DFT results

alpha-quartz SiO2, B(Si)–P(Si) complex, charge 0, C1 symmetry, local vibrational mode: the 2nd highest of 6 by DFT-r2SCAN => angle of the motion from the c axis (for the defect's B) 66 degrees
GaN, Ge(Ga)–N(i) complex, charge 0, Cs symmetry, local vibrational mode: the 4th highest of 5, in a phonon gap by DFT-r2SCAN => angle of the motion from the c axis (for the defect's N) 65 degrees
β-Si3N4, C(Si)–V(Si) complex, charge -4, C1 symmetry, local vibrational mode: the 2nd highest of 2 found about its light atoms, in a phonon gap by DFT-r2SCAN (remark: the structure may be metastable in r2SCAN; further local modes may be missing; may lie within the host's longitudinal optical band) => angle of the motion from the c axis (for the defect's C) 66 degrees
4H-SiC, S(C)–O(i) complex, 4H polytype, charge 0, Cs symmetry, local vibrational mode: the 2nd highest of 2, in a phonon gap by DFT-r2SCAN (remark: the structure may be metastable in r2SCAN) => angle of the motion from the c axis (for the defect's O) 90 degrees